Relaxed structures from a DFT study of F on O's site next to Ti on Zr's site in ZrO2 (P21/c)

They can include metastable forms and reference structures, such as a clean host or a free molecule. Learned potentials proposed many of the starting structures, and made any amorphous part.

A periodic cell (FO95TiZr47, charge +1), relaxed in HSE06:
144
Lattice="-4.2653 -10.3944 -5.2491 4.2653 -10.3944 5.2491 -11.1837 5.1972 5.2491" pbc="T T T"
Zr -3.376 -10.175 -3.723
O -4.939 -9.067 -2.755
O -4.479 -11.738 -2.501
O -4.483 -6.536 -2.506
O -2.617 -14.704 -1.832
O -7.754 -9.508 -1.846
O -2.612 -9.488 -1.842
O -2.682 -4.169 -1.802
Zr -6.046 -10.608 -1.526
Zr -6.071 -5.438 -1.541
Zr -3.798 -13.208 -1.082
Zr -8.962 -8.027 -1.1
Zr -3.812 -8.012 -1.1
O -2.097 -17.306 -0.798
O -7.247 -12.086 -0.789
O -2.1 -12.093 -0.774
O -12.431 -6.874 -0.772
O -7.26 -6.912 -0.788
O -2.125 -6.861 -0.772
O -5.332 -3.899 -0.21
O -0.207 -19.504 -0.132
O -5.373 -14.333 -0.122
O -0.235 -14.32 -0.113
O -10.541 -9.125 -0.117
O -5.369 -9.128 -0.124
O -0.234 -9.122 -0.12
O -10.537 -3.924 -0.111
O -0.263 -3.914 -0.122
O -4.914 -11.658 0.13
O -10.084 -6.462 0.126
O -4.938 -6.442 0.118
O -3.082 -3.45 0.665
O -3.047 -13.89 0.8
O -8.194 -8.709 0.781
O -3.041 -8.689 0.789
O -13.349 -3.488 0.801
O -8.179 -3.518 0.774
Zr -1.344 -17.971 1.094
Zr -6.487 -12.768 1.1
Zr -1.336 -12.785 1.12
Zr -11.648 -7.572 1.105
Zr -6.491 -7.579 1.101
Zr -1.337 -7.585 1.103
Zr -11.651 -2.362 1.122
Zr -6.489 -2.362 1.093
Zr -1.351 -2.426 1.142
Zr -4.261 -15.373 1.526
Zr 0.878 -15.356 1.52
Zr -9.399 -10.173 1.528
Zr -4.229 -10.177 1.539
Zr 0.913 -10.191 1.535
Zr -9.401 -4.973 1.527
Zr -4.226 -4.964 1.495
Zr 0.905 -4.984 1.528
Zr -4.25 0.203 1.517
O -2.55 -16.494 1.829
O -2.501 -11.285 1.848
O -12.869 -6.1 1.843
O -7.704 -6.111 1.842
O -2.536 -6.08 1.827
O -7.704 -0.906 1.847
O -2.534 -0.913 1.804
O -7.704 -11.31 1.853
O -5.828 -14.257 2.506
O -0.689 -14.284 2.524
O -10.975 -9.063 2.508
O -5.809 -9.064 2.502
O -0.645 -9.096 2.511
O -10.97 -3.855 2.509
O -5.803 -3.869 2.461
O -0.68 -3.86 2.499
O -5.823 1.327 2.505
O -10.519 -11.74 2.741
O -5.354 -6.529 2.738
O -0.222 -6.544 2.748
O -5.368 -1.332 2.747
O -5.37 -16.929 2.751
O -0.18 -11.863 2.829
O -5.36 -11.726 2.752
O -10.531 -6.527 2.755
O -10.541 -1.32 2.765
O -8.638 -14.675 3.401
O -3.499 -14.7 3.41
O -8.634 -9.484 3.406
O -3.47 -9.502 3.419
O 1.672 -9.529 3.438
O -8.632 -4.286 3.404
O -3.458 -4.259 3.359
O -8.647 0.906 3.416
Zr -6.935 -15.807 3.731
Zr -1.754 -10.651 3.746
Zr -12.085 -10.614 3.723
Zr -6.927 -10.607 3.725
Zr -12.093 -5.414 3.732
Zr -6.927 -5.419 3.711
Zr -1.786 -5.424 3.728
Zr -12.099 -0.205 3.741
Zr -6.935 -0.217 3.727
Ti 0.344 -13.352 4.108
Zr -4.681 -8.022 4.143
Zr -9.847 -2.822 4.15
Zr -4.684 -2.814 4.135
Zr -9.846 2.38 4.146
Zr -9.818 -13.19 4.158
Zr -4.698 -13.217 4.157
Zr -9.84 -8.013 4.153
Zr 0.457 -8.023 4.16
F 2.059 -12.099 4.398
O -8.144 -12.065 4.495
O -2.999 -12.09 4.471
O -8.145 -6.881 4.471
O -2.991 -6.885 4.465
O -8.148 -1.694 4.472
O -6.26 -9.126 5.128
O -1.109 -9.142 5.134
O -6.254 -3.926 5.112
O -11.089 3.936 5.338
O -5.811 -11.658 5.386
O -0.646 -11.682 5.372
O -10.958 -11.64 5.371
O -10.958 -6.458 5.399
O -5.804 -6.46 5.363
O -0.653 -6.474 5.372
O -10.966 -1.252 5.37
O -5.807 -1.261 5.366
O -9.078 -8.701 6.032
O -3.932 -8.695 6.039
O 1.222 -8.7 6.037
O -9.082 -3.515 6.044
O -3.916 -3.511 6.01
O -9.108 1.712 6.039
Zr -7.371 -7.579 6.339
Zr -7.376 -2.373 6.333
Zr -2.223 -7.585 6.354
Zr -5.137 -10.17 6.777
Zr -5.11 -4.983 6.755
O -8.608 -11.261 7.131
O -8.57 -6.11 7.117
O -3.427 -6.1 7.092
O -8.581 -0.897 7.082
O -6.719 -9.054 7.759
O -6.715 -3.882 7.75
O -6.231 -6.525 7.99
Zr -7.756 -5.334 8.919

A periodic cell (FO95TiZr47, net moment 1 μB), relaxed in HSE06:
144
Lattice="-4.2653 -10.3944 -5.2491 4.2653 -10.3944 5.2491 -11.1837 5.1972 5.2491" pbc="T T T"
Zr -3.376 -10.174 -3.726
O -4.939 -9.065 -2.756
O -4.479 -11.74 -2.502
O -4.484 -6.538 -2.503
O -2.613 -14.702 -1.829
O -7.756 -9.509 -1.843
O -2.618 -9.504 -1.84
O -2.631 -4.267 -1.843
Zr -6.047 -10.609 -1.532
Zr -6.04 -5.4 -1.521
Zr -3.795 -13.209 -1.078
Zr -8.95 -8.017 -1.102
Zr -3.813 -8.013 -1.1
O -2.097 -17.3 -0.798
O -7.245 -12.094 -0.801
O -2.098 -12.095 -0.778
O -12.424 -6.881 -0.781
O -7.248 -6.903 -0.791
O -2.104 -6.903 -0.789
O -0.212 -19.503 -0.128
O -5.377 -14.331 -0.121
O -0.231 -14.315 -0.116
O -10.533 -9.124 -0.123
O -5.377 -9.132 -0.127
O -0.235 -9.131 -0.117
O -10.539 -3.929 -0.116
O -5.411 -3.94 -0.101
O -0.256 -3.91 -0.118
O -4.919 -11.657 0.124
O -10.079 -6.46 0.121
O -4.915 -6.462 0.118
O -3.078 -3.445 0.734
O -3.054 -13.884 0.804
O -8.196 -8.695 0.785
O -3.046 -8.69 0.791
O -13.348 -3.491 0.798
O -8.208 -3.491 0.794
Zr -1.345 -17.957 1.101
Zr -6.486 -12.769 1.096
Zr -1.326 -12.78 1.126
Zr -11.645 -7.573 1.098
Zr -6.487 -7.571 1.095
Zr -1.34 -7.577 1.101
Zr -11.639 -2.368 1.115
Zr -6.479 -2.382 1.086
Zr -1.346 -2.43 1.145
Zr -4.252 -15.372 1.531
Zr -9.4 -10.171 1.522
Zr -4.237 -10.175 1.534
Zr 0.891 -10.2 1.539
Zr -9.401 -4.971 1.529
Zr -4.245 -4.955 1.5
Zr 0.902 -4.986 1.526
Zr -4.252 0.208 1.51
Zr 0.893 -15.341 1.551
O -2.547 -16.484 1.832
O -7.699 -11.297 1.836
O -2.538 -11.296 1.841
O -12.863 -6.1 1.835
O -7.698 -6.094 1.836
O -2.533 -6.073 1.82
O -7.696 -0.895 1.841
O -2.525 -0.896 1.791
O -5.83 -14.255 2.504
O -0.703 -14.273 2.516
O -10.974 -9.061 2.503
O -5.816 -9.061 2.501
O -0.653 -9.066 2.51
O -10.975 -3.859 2.51
O -5.818 -3.86 2.509
O -0.677 -3.86 2.506
O -5.82 1.331 2.501
O -5.37 -16.928 2.749
O -0.199 -11.763 2.747
O -10.516 -11.734 2.741
O -5.366 -11.727 2.747
O -10.527 -6.53 2.743
O -5.36 -6.529 2.739
O -5.359 -1.332 2.741
O -0.217 -6.531 2.752
O -10.526 -1.326 2.752
O -8.645 -14.684 3.407
O -3.508 -14.706 3.423
O -8.638 -9.493 3.405
O -3.478 -9.501 3.416
O 1.666 -9.53 3.445
O -8.644 -4.294 3.417
O -3.476 -4.279 3.388
O -8.642 0.905 3.419
Zr -6.935 -15.806 3.727
Zr -1.754 -10.652 3.727
Zr -12.079 -10.61 3.73
Zr -6.929 -10.606 3.72
Zr -12.091 -5.417 3.727
Zr -6.929 -5.412 3.717
Zr -1.79 -5.421 3.726
Zr -12.136 -0.191 3.718
Zr -6.932 -0.218 3.717
Zr -4.684 -8.022 4.141
Zr -4.691 -2.814 4.143
Zr -9.848 2.378 4.147
Ti 0.357 -13.278 4.166
Zr -9.823 -13.185 4.163
Zr -4.696 -13.213 4.156
Zr -9.841 -8.012 4.15
Zr 0.456 -8.017 4.158
Zr -9.856 -2.814 4.155
F 2.112 -12.097 4.399
O -8.133 -12.082 4.472
O -2.998 -12.097 4.463
O -8.137 -6.888 4.461
O -2.987 -6.894 4.458
O -8.144 -1.697 4.466
O -6.26 -9.126 5.124
O -1.11 -9.136 5.128
O -6.261 -3.927 5.132
O -11.065 3.941 5.34
O -5.809 -11.654 5.376
O -0.658 -11.666 5.367
O -10.958 -11.644 5.37
O -10.949 -6.459 5.371
O -5.802 -6.457 5.365
O -0.655 -6.469 5.372
O -10.962 -1.254 5.377
O -5.807 -1.26 5.363
O -9.073 -8.688 6.023
O -3.935 -8.689 6.04
O 1.215 -8.686 6.041
O -3.924 -3.498 6.024
O -9.102 1.712 6.038
O -9.089 -3.498 6.053
Zr -7.372 -7.575 6.339
Zr -2.222 -7.585 6.349
Zr -7.386 -2.373 6.334
Zr -5.134 -10.177 6.78
Zr -5.114 -4.98 6.762
O -8.589 -11.281 7.089
O -8.565 -6.096 7.107
O -3.424 -6.092 7.083
O -8.576 -0.887 7.082
O -6.705 -9.048 7.754
O -6.716 -3.872 7.759
O -6.231 -6.521 7.991
Zr -7.754 -5.328 8.922

A periodic cell (FO95TiZr47, charge -1, net moment 2 μB), relaxed in HSE06:
144
Lattice="-4.2653 -10.3944 -5.2491 4.2653 -10.3944 5.2491 -11.1837 5.1972 5.2491" pbc="T T T"
Zr -3.381 -10.181 -3.727
O -4.942 -9.068 -2.755
O -4.484 -11.744 -2.502
O -4.479 -6.546 -2.502
O -2.601 -4.334 -1.855
O -2.608 -14.697 -1.829
O -7.758 -9.51 -1.837
O -2.621 -9.516 -1.841
Zr -6.05 -10.612 -1.536
Zr -6.015 -5.376 -1.512
Zr -3.799 -13.212 -1.077
Zr -8.94 -8.01 -1.101
Zr -3.812 -8.016 -1.1
O -2.097 -17.295 -0.796
O -7.245 -12.102 -0.806
O -2.103 -12.094 -0.776
O -12.42 -6.887 -0.785
O -7.241 -6.902 -0.787
O -2.09 -6.934 -0.794
O -0.22 -19.506 -0.125
O -5.385 -14.329 -0.12
O -0.223 -14.31 -0.129
O -10.528 -9.123 -0.125
O -5.382 -9.135 -0.128
O -0.235 -9.142 -0.115
O -10.546 -3.936 -0.12
O -0.248 -3.916 -0.114
O -5.521 -3.972 -0.027
O -4.925 -11.659 0.121
O -10.077 -6.458 0.118
O -4.895 -6.476 0.12
O -3.061 -13.888 0.798
O -8.198 -8.687 0.791
O -3.045 -8.703 0.79
O -13.351 -3.499 0.797
O -8.241 -3.465 0.817
O -3.054 -3.484 0.797
Zr -1.347 -17.95 1.108
Zr -6.487 -12.772 1.097
Zr -1.324 -12.78 1.126
Zr -11.642 -7.575 1.093
Zr -6.483 -7.564 1.092
Zr -1.343 -7.575 1.104
Zr -11.635 -2.377 1.112
Zr -6.472 -2.387 1.084
Zr -1.361 -2.443 1.141
Zr -4.248 -15.372 1.538
Zr -9.4 -10.171 1.519
Zr -4.243 -10.178 1.534
Zr 0.876 -10.207 1.539
Zr -9.401 -4.969 1.53
Zr 0.9 -4.987 1.528
Zr -4.251 -4.948 1.506
Zr -4.26 0.213 1.506
Zr 0.903 -15.331 1.571
O -2.563 -16.5 1.839
O -7.697 -11.29 1.827
O -2.578 -11.322 1.849
O -12.862 -6.105 1.832
O -7.696 -6.085 1.835
O -2.539 -6.092 1.834
O -7.699 -0.887 1.85
O -2.528 -0.89 1.787
O -5.837 -14.258 2.503
O -0.759 -14.313 2.466
O -10.973 -9.061 2.497
O -5.823 -9.062 2.5
O -0.659 -9.045 2.511
O -10.981 -3.867 2.512
O -5.824 -3.854 2.546
O -0.675 -3.864 2.513
O -5.821 1.332 2.501
O -5.374 -16.931 2.749
O -10.515 -11.732 2.744
O -5.376 -11.731 2.747
O -0.228 -11.692 2.686
O -10.525 -6.535 2.735
O -5.368 -6.534 2.743
O -10.512 -1.338 2.746
O -5.357 -1.332 2.748
O -0.21 -6.521 2.757
O -8.653 -14.693 3.414
O -3.518 -14.707 3.43
O -8.642 -9.501 3.406
O -3.484 -9.498 3.414
O 1.66 -9.531 3.447
O -8.651 -4.305 3.43
O -3.492 -4.301 3.42
O -8.643 0.904 3.425
Zr -6.936 -15.807 3.725
Zr -1.757 -10.658 3.722
Zr -12.075 -10.607 3.735
Zr -6.932 -10.608 3.72
Zr -12.09 -5.422 3.723
Zr -6.928 -5.41 3.722
Zr -1.794 -5.423 3.729
Zr -12.14 -0.198 3.709
Zr -6.933 -0.219 3.715
Zr -9.841 -8.012 4.146
Zr -4.687 -8.025 4.142
Ti 0.308 -13.273 4.167
Zr -9.83 -13.186 4.168
Zr -4.696 -13.213 4.16
Zr 0.454 -8.014 4.156
Zr -9.857 -2.815 4.161
Zr -4.698 -2.817 4.15
Zr -9.853 2.377 4.151
F 2.149 -12.099 4.398
O -8.13 -12.096 4.458
O -3.016 -12.092 4.472
O -8.131 -6.896 4.455
O -2.99 -6.899 4.463
O -8.142 -1.7 4.466
O -6.262 -9.127 5.122
O -1.116 -9.115 5.123
O -6.269 -3.93 5.148
O -10.941 -6.465 5.35
O -11.047 3.94 5.343
O -5.816 -11.651 5.372
O -10.958 -11.645 5.372
O -0.689 -11.622 5.378
O -5.802 -6.456 5.368
O -0.658 -6.462 5.373
O -10.956 -1.262 5.386
O -5.809 -1.26 5.366
O -9.067 -8.685 6.02
O -3.938 -8.688 6.043
O 1.213 -8.685 6.04
O -3.934 -3.489 6.039
O -9.097 1.709 6.039
O -9.093 -3.486 6.06
Zr -7.374 -7.574 6.341
Zr -2.223 -7.586 6.347
Zr -7.392 -2.374 6.34
Zr -5.134 -10.183 6.783
Zr -5.12 -4.979 6.769
O -8.577 -11.301 7.068
O -8.561 -6.086 7.098
O -3.426 -6.088 7.08
O -8.573 -0.882 7.084
O -6.699 -9.047 7.752
O -6.718 -3.868 7.766
O -6.234 -6.521 7.993
Zr -7.761 -5.333 8.929

A periodic cell (FO95TiZr47, charge +1), relaxed in DD-r2SCAN (20.6% exact exchange):
144
Lattice="-4.2734 -10.3983 -5.2344 4.2734 -10.3983 5.2344 -11.1317 5.1992 5.2344" pbc="T T T"
Zr -3.383 -10.186 -3.715
O -4.942 -9.067 -2.743
O -4.468 -11.745 -2.503
O -4.471 -6.539 -2.505
O -2.633 -14.735 -1.807
O -7.755 -9.538 -1.824
O -2.628 -9.515 -1.819
O -2.69 -4.183 -1.783
Zr -6.033 -10.608 -1.524
Zr -6.058 -5.434 -1.537
Zr -3.793 -13.209 -1.082
Zr -8.941 -8.026 -1.1
Zr -3.807 -8.011 -1.099
O -2.075 -17.34 -0.82
O -7.211 -12.116 -0.81
O -2.079 -12.123 -0.796
O -12.381 -6.902 -0.792
O -7.223 -6.941 -0.811
O -2.107 -6.884 -0.79
O -5.324 -3.901 -0.202
O -0.215 -19.516 -0.126
O -5.365 -14.342 -0.117
O -0.242 -14.329 -0.107
O -10.518 -9.133 -0.113
O -5.361 -9.135 -0.12
O -0.241 -9.129 -0.115
O -10.514 -3.928 -0.106
O -0.269 -3.918 -0.118
O -4.891 -11.661 0.121
O -10.046 -6.464 0.116
O -4.916 -6.444 0.11
O -3.083 -3.436 0.678
O -3.053 -13.87 0.817
O -8.183 -8.69 0.795
O -3.046 -8.669 0.805
O -13.325 -3.468 0.816
O -8.168 -3.497 0.79
Zr -1.333 -17.983 1.09
Zr -6.462 -12.78 1.095
Zr -1.326 -12.796 1.114
Zr -11.609 -7.581 1.099
Zr -6.466 -7.589 1.095
Zr -1.327 -7.594 1.099
Zr -11.613 -2.37 1.116
Zr -6.462 -2.371 1.086
Zr -1.343 -2.433 1.136
Zr -4.244 -15.385 1.52
Zr 0.881 -15.365 1.516
Zr -9.368 -10.184 1.52
Zr -4.211 -10.187 1.532
Zr 0.913 -10.204 1.531
Zr -9.369 -4.981 1.521
Zr -4.209 -4.974 1.49
Zr 0.907 -4.992 1.522
Zr -4.231 0.195 1.509
O -2.515 -16.474 1.8
O -7.658 -11.293 1.825
O -2.467 -11.265 1.819
O -12.807 -6.079 1.815
O -7.658 -6.091 1.814
O -2.503 -6.061 1.801
O -7.656 -0.885 1.819
O -2.501 -0.891 1.775
O -5.808 -14.261 2.504
O -0.683 -14.284 2.525
O -10.942 -9.065 2.505
O -5.788 -9.067 2.498
O -0.64 -9.096 2.508
O -10.937 -3.856 2.506
O -5.784 -3.87 2.459
O -0.674 -3.861 2.498
O -5.803 1.328 2.502
O -5.335 -16.938 2.735
O -10.47 -11.747 2.725
O -5.326 -11.734 2.736
O -10.482 -6.533 2.738
O -5.32 -6.535 2.722
O -0.202 -6.549 2.733
O -10.493 -1.323 2.749
O -5.333 -1.337 2.727
O -0.158 -11.867 2.809
O -8.617 -14.705 3.41
O -3.493 -14.731 3.42
O -8.612 -9.511 3.412
O -3.462 -9.53 3.427
O -8.61 -4.312 3.413
O -3.451 -4.285 3.368
O -8.626 0.881 3.425
O 1.659 -9.564 3.452
Zr -6.899 -15.809 3.718
Zr -1.732 -10.651 3.731
Zr -12.034 -10.614 3.711
Zr -6.892 -10.608 3.712
Zr -12.042 -5.412 3.719
Zr -6.891 -5.417 3.698
Zr -1.763 -5.422 3.716
Zr -12.051 -0.199 3.728
Zr -6.899 -0.214 3.713
Ti 0.355 -13.346 4.101
Zr -9.777 -13.192 4.144
Zr -4.67 -13.217 4.144
Zr -9.797 -8.012 4.138
Zr -4.652 -8.021 4.129
Zr 0.472 -8.022 4.147
Zr -9.805 -2.819 4.137
Zr -4.656 -2.811 4.123
Zr -9.803 2.385 4.133
O -2.954 -12.119 4.435
F 2.083 -12.131 4.367
O -8.088 -6.906 4.437
O -2.947 -6.913 4.431
O -8.091 -1.72 4.438
O -8.087 -12.094 4.461
O -1.092 -9.153 5.124
O -6.228 -9.133 5.117
O -6.224 -3.931 5.102
O -0.605 -11.695 5.341
O -10.898 -11.644 5.348
O -5.758 -6.462 5.34
O -0.622 -6.476 5.349
O -10.906 -1.252 5.347
O -5.762 -1.262 5.341
O -11.03 3.935 5.315
O -5.765 -11.662 5.363
O -10.897 -6.46 5.374
O -9.042 -8.686 6.027
O -3.913 -8.677 6.04
O 1.224 -8.677 6.04
O -9.05 -3.496 6.048
O -3.899 -3.49 6.012
O -9.076 1.736 6.041
Zr -7.324 -7.588 6.319
Zr -2.19 -7.594 6.335
Zr -7.329 -2.382 6.314
Zr -5.072 -4.991 6.736
Zr -5.097 -10.181 6.756
O -8.511 -0.874 7.04
O -8.542 -11.247 7.092
O -8.505 -6.095 7.079
O -3.372 -6.081 7.05
O -6.676 -9.057 7.741
O -6.673 -3.881 7.733
O -6.178 -6.532 7.962
Zr -7.704 -5.338 8.897

A periodic cell (FO95TiZr47, net moment 1 μB), relaxed in DD-r2SCAN (20.6% exact exchange):
144
Lattice="-4.2734 -10.3983 -5.2344 4.2734 -10.3983 5.2344 -11.1317 5.1992 5.2344" pbc="T T T"
Zr -3.382 -10.186 -3.716
O -4.942 -9.067 -2.742
O -4.469 -11.748 -2.502
O -4.473 -6.543 -2.502
O -2.63 -14.735 -1.802
O -7.757 -9.54 -1.818
O -2.634 -9.534 -1.814
O -2.644 -4.289 -1.82
Zr -6.033 -10.61 -1.528
Zr -6.028 -5.399 -1.517
Zr -3.789 -13.211 -1.076
Zr -8.93 -8.017 -1.1
Zr -3.806 -8.012 -1.098
O -2.074 -17.336 -0.819
O -7.208 -12.126 -0.821
O -2.077 -12.127 -0.799
O -12.373 -6.91 -0.8
O -7.212 -6.933 -0.811
O -2.083 -6.931 -0.808
O -0.22 -19.516 -0.121
O -5.369 -14.341 -0.115
O -0.237 -14.326 -0.109
O -10.511 -9.132 -0.117
O -5.368 -9.14 -0.12
O -0.242 -9.139 -0.111
O -10.516 -3.935 -0.11
O -5.4 -3.946 -0.096
O -0.263 -3.916 -0.113
O -4.896 -11.661 0.117
O -10.041 -6.463 0.113
O -4.893 -6.464 0.112
O -3.081 -3.428 0.749
O -3.06 -13.865 0.822
O -8.186 -8.677 0.802
O -3.052 -8.67 0.809
O -13.324 -3.471 0.816
O -8.197 -3.471 0.811
Zr -1.335 -17.971 1.098
Zr -6.461 -12.781 1.093
Zr -1.316 -12.792 1.123
Zr -11.605 -7.583 1.094
Zr -6.462 -7.581 1.092
Zr -1.329 -7.587 1.098
Zr -11.601 -2.377 1.112
Zr -6.454 -2.39 1.082
Zr -1.339 -2.437 1.14
Zr -4.235 -15.385 1.526
Zr 0.895 -15.353 1.547
Zr -9.368 -10.182 1.517
Zr -4.219 -10.186 1.529
Zr 0.893 -10.213 1.535
Zr -9.369 -4.98 1.524
Zr -4.228 -4.965 1.496
Zr 0.905 -4.994 1.522
Zr -4.234 0.2 1.505
O -2.514 -16.466 1.804
O -7.652 -11.28 1.809
O -2.503 -11.276 1.814
O -12.801 -6.08 1.808
O -7.651 -6.075 1.809
O -2.5 -6.054 1.794
O -7.649 -0.874 1.816
O -2.493 -0.873 1.763
O -5.81 -14.26 2.503
O -0.697 -14.276 2.515
O -10.94 -9.064 2.502
O -5.796 -9.063 2.499
O -0.648 -9.07 2.509
O -10.941 -3.861 2.509
O -5.798 -3.862 2.507
O -0.671 -3.861 2.505
O -5.8 1.331 2.5
O -5.336 -16.939 2.734
O -0.18 -11.774 2.735
O -10.467 -11.742 2.727
O -5.332 -11.735 2.733
O -10.478 -6.536 2.729
O -5.325 -6.535 2.725
O -0.197 -6.538 2.738
O -10.477 -1.331 2.738
O -5.326 -1.337 2.727
O -8.624 -14.716 3.418
O -3.501 -14.738 3.434
O -8.617 -9.521 3.414
O -3.471 -9.53 3.426
O -8.622 -4.321 3.427
O -3.47 -4.307 3.398
O -8.621 0.879 3.43
O 1.655 -9.565 3.461
Zr -6.899 -15.809 3.716
Zr -1.733 -10.653 3.717
Zr -12.028 -10.611 3.719
Zr -6.893 -10.608 3.71
Zr -12.04 -5.416 3.716
Zr -6.893 -5.411 3.706
Zr -1.768 -5.42 3.715
Zr -12.085 -0.188 3.708
Zr -6.896 -0.215 3.707
Zr -4.668 -13.215 4.144
Zr -9.798 -8.012 4.137
Zr -4.655 -8.022 4.13
Zr 0.47 -8.017 4.146
Zr -9.812 -2.812 4.143
Zr -4.663 -2.812 4.131
Zr -9.805 2.382 4.135
Ti 0.371 -13.277 4.157
Zr -9.781 -13.188 4.15
O -8.075 -12.113 4.438
O -2.954 -12.127 4.429
F 2.139 -12.132 4.367
O -8.079 -6.916 4.427
O -2.943 -6.922 4.425
O -8.086 -1.724 4.434
O -6.229 -9.135 5.115
O -1.094 -9.144 5.12
O -6.23 -3.934 5.123
O -0.627 -11.672 5.345
O -10.898 -11.649 5.35
O -10.889 -6.462 5.35
O -5.757 -6.459 5.344
O -5.762 -1.261 5.341
O -11.005 3.94 5.319
O -5.764 -11.659 5.354
O -0.624 -6.471 5.35
O -10.902 -1.254 5.356
O -9.039 -8.672 6.023
O -3.917 -8.671 6.043
O 1.217 -8.665 6.047
O -3.907 -3.477 6.028
O -9.071 1.736 6.043
O -9.056 -3.479 6.059
Zr -7.324 -7.586 6.321
Zr -2.19 -7.595 6.331
Zr -7.338 -2.381 6.318
Zr -5.075 -4.988 6.743
Zr -5.095 -10.189 6.76
O -8.52 -11.265 7.049
O -3.369 -6.073 7.042
O -8.506 -0.864 7.04
O -8.499 -6.081 7.069
O -6.663 -9.052 7.738
O -6.673 -3.873 7.743
O -6.178 -6.528 7.964
Zr -7.702 -5.332 8.902

A periodic cell (FO95TiZr47, charge -1, net moment 2 μB), relaxed in DD-r2SCAN (20.6% exact exchange):
144
Lattice="-4.2734 -10.3983 -5.2344 4.2734 -10.3983 5.2344 -11.1317 5.1992 5.2344" pbc="T T T"
Zr -3.385 -10.191 -3.718
O -4.943 -9.07 -2.742
O -4.472 -11.751 -2.503
O -4.469 -6.551 -2.502
O -2.623 -14.728 -1.803
O -7.758 -9.539 -1.811
O -2.637 -9.545 -1.816
O -2.614 -4.36 -1.831
Zr -6.035 -10.611 -1.533
Zr -6.005 -5.376 -1.509
Zr -3.792 -13.213 -1.076
Zr -8.92 -8.01 -1.1
Zr -3.803 -8.014 -1.099
O -2.072 -17.33 -0.819
O -7.208 -12.133 -0.828
O -2.079 -12.125 -0.798
O -2.066 -6.963 -0.815
O -12.367 -6.916 -0.806
O -7.205 -6.929 -0.808
O -0.225 -19.517 -0.119
O -5.376 -14.337 -0.114
O -0.227 -14.318 -0.124
O -10.505 -9.13 -0.12
O -5.373 -9.141 -0.123
O -0.239 -9.149 -0.11
O -10.521 -3.94 -0.114
O -0.253 -3.92 -0.109
O -5.504 -3.981 -0.027
O -4.902 -11.661 0.112
O -10.038 -6.46 0.11
O -4.873 -6.476 0.112
O -3.066 -13.869 0.815
O -8.188 -8.666 0.808
O -3.049 -8.682 0.807
O -13.325 -3.476 0.814
O -3.054 -3.464 0.821
O -8.227 -3.445 0.832
Zr -1.335 -17.963 1.104
Zr -6.461 -12.783 1.092
Zr -1.313 -12.791 1.123
Zr -11.601 -7.584 1.089
Zr -6.458 -7.573 1.088
Zr -1.332 -7.584 1.099
Zr -11.595 -2.383 1.107
Zr -6.446 -2.393 1.079
Zr -1.351 -2.447 1.136
Zr -4.23 -15.384 1.531
Zr -9.366 -10.18 1.513
Zr -4.226 -10.186 1.527
Zr 0.88 -10.218 1.534
Zr -9.367 -4.977 1.524
Zr -4.233 -4.957 1.501
Zr 0.904 -4.993 1.523
Zr -4.241 0.208 1.5
Zr 0.907 -15.342 1.565
O -2.529 -16.482 1.81
O -7.648 -11.27 1.798
O -2.545 -11.3 1.82
O -12.798 -6.082 1.803
O -7.647 -6.065 1.808
O -2.505 -6.072 1.807
O -7.651 -0.866 1.823
O -2.494 -0.865 1.757
O -5.816 -14.261 2.501
O -0.749 -14.315 2.464
O -10.937 -9.063 2.495
O -5.804 -9.063 2.498
O -0.653 -9.047 2.508
O -10.944 -3.867 2.51
O -5.802 -3.853 2.541
O -0.668 -3.865 2.512
O -5.8 1.334 2.499
O -5.339 -16.94 2.733
O -10.464 -11.739 2.729
O -5.341 -11.738 2.732
O -0.213 -11.698 2.674
O -10.475 -6.539 2.72
O -5.332 -6.539 2.728
O -0.189 -6.527 2.741
O -10.461 -1.343 2.732
O -5.323 -1.336 2.734
O -8.631 -14.724 3.425
O -3.51 -14.738 3.439
O -8.62 -9.529 3.415
O -3.477 -9.524 3.423
O -8.628 -4.331 3.439
O -3.487 -4.331 3.433
O -8.621 0.878 3.436
O 1.651 -9.566 3.463
Zr -6.899 -15.809 3.713
Zr -1.735 -10.655 3.711
Zr -12.022 -10.606 3.723
Zr -6.894 -10.608 3.709
Zr -12.038 -5.419 3.712
Zr -6.891 -5.407 3.711
Zr -1.771 -5.421 3.718
Zr -12.086 -0.195 3.698
Zr -6.896 -0.216 3.704
Zr -4.667 -13.214 4.147
Zr -9.796 -8.011 4.133
Zr -4.658 -8.023 4.13
Zr 0.47 -8.012 4.143
Zr -9.812 -2.812 4.148
Zr -4.668 -2.813 4.137
Zr -9.808 2.382 4.139
Ti 0.333 -13.266 4.157
Zr -9.786 -13.187 4.154
O -8.069 -12.127 4.422
O -2.971 -12.12 4.436
F 2.187 -12.137 4.363
O -8.071 -6.923 4.421
O -2.944 -6.927 4.429
O -8.082 -1.727 4.433
O -6.229 -9.133 5.113
O -1.098 -9.119 5.113
O -6.237 -3.935 5.138
O -5.77 -11.654 5.35
O -10.881 -6.466 5.329
O -5.755 -6.457 5.347
O -0.626 -6.463 5.35
O -5.763 -1.259 5.344
O -10.983 3.942 5.321
O -10.896 -11.647 5.351
O -0.662 -11.622 5.358
O -10.895 -1.261 5.363
O -9.032 -8.667 6.02
O -3.919 -8.668 6.047
O 1.216 -8.662 6.044
O -3.917 -3.464 6.044
O -9.064 1.736 6.043
O -9.059 -3.464 6.066
Zr -7.325 -7.583 6.322
Zr -2.189 -7.594 6.328
Zr -7.342 -2.381 6.322
Zr -5.08 -4.986 6.749
Zr -5.093 -10.193 6.763
O -8.504 -11.281 7.025
O -3.369 -6.066 7.037
O -8.5 -0.856 7.041
O -8.493 -6.068 7.059
O -6.655 -9.05 7.736
O -6.674 -3.866 7.75
O -6.179 -6.527 7.965
Zr -7.705 -5.335 8.908
